DFT results

Cs2AuInBr6 [No. 225], under an applied pressure of 2 GPa by B3LYP (remark: doubtful: the k-mesh, or the interpolation on it, may be too coarse) => calculated band gap Eg 0.59 eV
TaWRu2 [No. 47] by PBEsol => largest Ta–ligand distance in the first coordination shell 2.891 angstrom
Pb3C2Ge [No. 44] by PBEsol => cell volume per atom 22.1 Å^3/atom
MoSeTe [No. 187], -1% (0001) biaxial strain by rev-vdW-DF2 => strain perpendicular to the (0001) plane 0.483 %